First-principles data

zinc-blende BeS in F-43m, +0.75% biaxial strain in the (111) plane by HSE06 -> V/N 14 Å³/atom
CaPt2GaSi in P4/nmm by PBEsol -> average DOS within approximately ±0.2 eV of the Fermi level 0.558 states/eV per atom